Nb4N3 (Fmmm)
functional: rVV10
mean density of states in a window of roughly ±0.4 eV centred on EF: 0.399 states/eV per atom

CuAl2-type iron digermanide, point defect Mo_Ge, substitution level 1/16
functional: PBEsol
mean density of states in a window of roughly ±0.4 eV centred on EF: 0.636 states/eV per atom
spin polarization near EF: -25.00 %
net spin magnetization integrated over the cell: 7.657 μB
maximum spin magnetic moment on a single atom: 1.311 μB

Ti2Mo2AlC3 (P3m1), N substituting for C (site 6 of 6), 16.7% N
functional: vdW-DF2
mean density of states in a window of roughly ±0.4 eV centred on EF: 0.482 states/eV per atom

Ta₂NbMoSe₈ (P6̄m2), point defect In_Nb, substitution level 1/4
functional: LDA
remark: doubtful: the cells may differ in a second way, such as a distortion that only some of them made, so their differences needn't come from the stated change
mean density of states in a window of roughly ±0.4 eV centred on EF: 0.501 states/eV per atom

Ti₂FeRh₂CuAl₂ (P4̄m2), neutral point defect Ti_Fe, supercell size: 32 atoms
functional: r2SCAN+rVV10
remark: doubtful
mean density of states in a window of roughly ±0.4 eV centred on EF: 0.444 states/eV per atom
spin polarization near EF: 13.16 %
net spin magnetization integrated over the cell: 3.599 μB
maximum spin magnetic moment on a single atom: 1.625 μB

Hf₂MnIr (P4/mmm)
functional: r2SCAN
mean density of states in a window of roughly ±0.4 eV centred on EF: 0.318 states/eV per atom

CrRuIr₆ (P4/mmm), point defect Ag_Ru, substitution level 1/4
functional: PBEsol
remark: doubtful
mean density of states in a window of roughly ±0.4 eV centred on EF: 0.897 states/eV per atom
spin polarization near EF: 2.80 %
net spin magnetization integrated over the cell: 1.097 μB
maximum spin magnetic moment on a single atom: 1.195 μB

AlB2-type hafnium diboride (P6/mmm), point defect Nb_Hf, substitution level 1/8
functional: r2SCAN+SOC
mean density of states in a window of roughly ±0.4 eV centred on EF: 0.135 states/eV per atom

TiCu₂ (100) (Cmcm), film 7.9 angstroms in thickness
functional: WC
mean density of states in a window of roughly ±0.4 eV centred on EF: 1.068 states/eV per atom

AuCu₂In (I4̄m2), neutral point defect V_Au, supercell size: 36 atoms
functional: optPBE-vdW
mean density of states in a window of roughly ±0.4 eV centred on EF: 0.302 states/eV per atom

Ti₅P₃ (P6₃/mcm), neutral point defect Ti_P, supercell size: 32 atoms
functional: PBEsol
mean density of states in a window of roughly ±0.4 eV centred on EF: 0.840 states/eV per atom

Ba2SrAg6 (P-31m), neutral C interstitial, 27-atom cell
functional: r2SCAN+D3(BJ)-ATM+SOC
mean density of states in a window of roughly ±0.4 eV centred on EF: 0.404 states/eV per atom

Fe₂CoAl₄ (I4/mmm), neutral point defect Co_Al, supercell size: 28 atoms
functional: r2SCAN+rVV10
remark: doubtful: the average over energy may be far from the value at the Fermi level itself, and can even change the other way
mean density of states in a window of roughly ±0.4 eV centred on EF: 0.570 states/eV per atom

Ti2Cr2AlC3 (P63/mmc)
functional: AM05
mean density of states in a window of roughly ±0.4 eV centred on EF: 0.581 states/eV per atom
spin polarization near EF: 13.76 %
maximum spin magnetic moment on a single atom: 0.740 μB

Np2Pd2In (P4/mbm), Sn substituting for In, 1 in 6
functional: PBEsol
remark: not the ground state
mean density of states in a window of roughly ±0.4 eV centred on EF: 2.897 states/eV per atom
spin polarization near EF: 78.85 %
net spin magnetization integrated over the cell: 46.82 μB
maximum spin magnetic moment on a single atom: 3.426 μB

Ti3GaC (Cmmm), neutral Ga interstitial, 30-atom cell
functional: PBEsol
remark: doubtful: the average over energy may be far from the value at the Fermi level itself, and can even change the other way
mean density of states in a window of roughly ±0.4 eV centred on EF: 0.650 states/eV per atom